Calculations on Hf2Zr6ON (space group Fm-3m, No. 225) (+1% [110] uniaxial strain) with SevenNet-0 (machine-learned potential) yield an energy relative to the unstrained cell of 0.636 meV/atom and a uniaxial stress, positive in tension of 1.094 GPa.
With SevenNet-l3i5 (machine-learned potential), we obtain for ScRhSnAl4 (space group P4/mmm) (-0.5% biaxial strain in the (100) plane) an energy relative to the unstrained cell of 0.450 meV/atom and a mean in-plane stress, positive in tension of -0.817 GPa.
Calculations on FeZnPb2O6 (space group R3) (+3% uniaxial strain along [0001], other dimensions held) with PET-OMat-S (machine-learned potential) yield an energy relative to the unstrained cell of 6.071 meV/atom and a uniaxial stress, positive in tension of 4.948 GPa.
With MACE-MPA-0 (machine-learned potential), we obtain for CrGeAl2 (space group I4/mmm, No. 139) (+5.4% shear deformation between [100] and [001]) an energy relative to the unstrained cell of 9.239 meV/atom and a shear stress of 3.878 GPa.
Calculations on CsY5S8 (space group C2/m) (-2.4% biaxial strain in the (001) plane) with PBEsol yield an energy relative to the unstrained cell of 9.976 meV/atom and a mean in-plane stress, positive in tension of -2.525 GPa.
Calculations on BeHg3S4 (space group P-43m) (+2.4% biaxial strain in the (001) plane, other dimensions held) with PET-OMat-S (machine-learned potential) yield an energy relative to the unstrained cell of 9.653 meV/atom and a mean in-plane stress, positive in tension of 2.674 GPa.
With SevenNet-0+D3(BJ) (machine-learned potential), we obtain for C6H18N8O6S2 (space group P-1, No. 2) (-3.6% biaxial (001) strain at constant perpendicular cell length) an energy relative to the unstrained cell of 3.198 meV/atom and a mean in-plane stress, positive in tension of -1.810 GPa.
With r2SCAN, we obtain for Ru3Ir2Ni2 (space group R-3m) (+2% biaxial strain in the (10-10) plane) (remark: doubtful) an energy relative to the unstrained cell of 18.88 meV/atom.
With PBEsol, we obtain for In2SbAs (space group P-4m2) (-1% uniaxial strain along [110]) an energy relative to the unstrained cell of 0.295 meV/atom and a uniaxial stress, positive in tension of -0.346 GPa.
With r2SCAN, we obtain for SnSi2O6 (space group C222, No. 21) (biaxial ε_∥ = +2.4%, (001) plane) an energy relative to the unstrained cell of 5.255 meV/atom and a mean in-plane stress, positive in tension of 2.304 GPa.
Calculations on Cs2Rb2KCuSb2 (space group R-3m) (-2% biaxial strain in the (10-10) plane) with MACE-MPA-0 (machine-learned potential) yield an energy relative to the unstrained cell of 2.542 meV/atom and a mean in-plane stress, positive in tension of -0.473 GPa.
With MACE-MPA-0 (machine-learned potential), we obtain for GaAl5As4Sb2 (space group P3m1, No. 156) (+3.6% shear deformation between [0001] and [1-100]) an energy relative to the unstrained cell of 2.606 meV/atom and a shear stress of 0.911 GPa.
Calculations on orthorhombic NiSi (space group Pnma, No. 62) (+3.6% shear deformation between [001] and [100]) with PET-OMAD-S (machine-learned potential) yield an energy relative to the unstrained cell of 5.992 meV/atom and a shear stress of 4.524 GPa.
With MACE-MPA-0 (machine-learned potential), we obtain for CoNi3Se4 (space group P-43m) (-1.5% biaxial strain in the (110) plane, other dimensions held) an energy relative to the unstrained cell of 2.589 meV/atom and a mean in-plane stress, positive in tension of -1.562 GPa.
With SevenNet-0 (machine-learned potential), we obtain for ScTiHf2Pd12 (space group I4/mmm, No. 139) (-1.5% [100] uniaxial strain, lateral dimensions fixed) an energy relative to the unstrained cell of 2.594 meV/atom and a uniaxial stress, positive in tension of -3.582 GPa.
With PBEsol, we obtain for Ta3NbO10 (space group P1) (+1.5% uniaxial strain along [100]) an energy relative to the unstrained cell of 1.240 meV/atom and a uniaxial stress, positive in tension of 2.403 GPa.
Calculations on LiNbCoAl (space group F-43m) (-2.4% uniaxial strain along [110]) with PET-OMat-S (machine-learned potential) yield an energy relative to the unstrained cell of 5.668 meV/atom and a uniaxial stress, positive in tension of -5.630 GPa.
Calculations on Ag2Te2S (space group C2/m, No. 12) (+3% [010] uniaxial strain) with PET-OMat-S (machine-learned potential) yield an energy relative to the unstrained cell of 2.248 meV/atom and a uniaxial stress, positive in tension of 0.816 GPa.
Calculations on Ti2PSb (space group P6_3/mmc, No. 194) (-1% [11-20] uniaxial strain) with PET-OMat-S (machine-learned potential) yield an energy relative to the unstrained cell of 0.843 meV/atom and a uniaxial stress, positive in tension of -1.503 GPa.
Calculations on In4Al2P3Sb2As (space group R3, No. 146) (-2.25% biaxial (10-10) strain at constant perpendicular cell length) with r2SCAN yield an energy relative to the unstrained cell of 13.18 meV/atom and a mean in-plane stress, positive in tension of -3.598 GPa.
Calculations on Ru2AgCu4 (space group R3m, No. 160) (biaxial ε_∥ = +0.75%, (0001) plane) with PET-OMAD-S (machine-learned potential) yield an energy relative to the unstrained cell of 1.736 meV/atom and a mean in-plane stress, positive in tension of 2.822 GPa.
With r2SCAN, we obtain for Ir2InB (space group Cmcm, No. 63) (-1% [010] uniaxial strain) an energy relative to the unstrained cell of 1.154 meV/atom and a uniaxial stress, positive in tension of -2.621 GPa.
With LDA, we obtain for NiAs-type BaO (biaxial ε_∥ = -1%, (10-10) plane) an energy relative to the unstrained cell of 1.766 meV/atom and a mean in-plane stress, positive in tension of -1.487 GPa.
With PET-OMAD-S (machine-learned potential), we obtain for Hf2O3 (space group C2/m, No. 12) (+0.75% [010] uniaxial strain) an energy relative to the unstrained cell of 0.501 meV/atom and a uniaxial stress, positive in tension of 1.634 GPa.
With PET-OMat-S (machine-learned potential), we obtain for V2PdSi2 (space group P4/mbm, No. 127) (biaxial ε_∥ = -1.5%, (001) plane) an energy relative to the unstrained cell of 4.357 meV/atom and a mean in-plane stress, positive in tension of -3.432 GPa.
Calculations on In2Ga2GeO8 (space group C2/m, No. 12) (-3% biaxial (001) strain at constant perpendicular cell length) with r2SCAN yield an energy relative to the unstrained cell of 28.78 meV/atom and a mean in-plane stress, positive in tension of -11.80 GPa.
Calculations on Chevrel-phase Mo3Te4 (+1.6% biaxial (11-20) strain at constant perpendicular cell length) with PBEsol yield an energy relative to the unstrained cell of 3.644 meV/atom and a mean in-plane stress, positive in tension of 1.394 GPa.
Calculations on Si3Ge7 (space group I-4m2) (+1.6% uniaxial strain along [100]) with r2SCAN yield an energy relative to the unstrained cell of 2.428 meV/atom and a uniaxial stress, positive in tension of 2.295 GPa.
With MACE-MPA-0 (machine-learned potential), we obtain for PtFe15 (space group Pm-3m) (-0.5% uniaxial strain along [001]) an energy relative to the unstrained cell of 0.135 meV/atom and a uniaxial stress, positive in tension of -0.719 GPa.
With PET-OMAD-S (machine-learned potential), we obtain for orthorhombic SrCuO2 (+2.25% shear deformation between [001] and [100]) an energy relative to the unstrained cell of 0.719 meV/atom and a shear stress of 0.723 GPa.
Calculations on Hf3Zr3GaBi2 (space group P-62m, No. 189) (biaxial ε_∥ = +3%, (11-20) plane) with r2SCAN (remark: doubtful) yield an energy relative to the unstrained cell of 21.99 meV/atom.
With HSE06, we obtain for HfTa (space group Pm-3m, No. 221) (biaxial ε_∥ = -2.25%, (001) plane) (remark: doubtful) an energy relative to the unstrained cell of -13.50 meV/atom.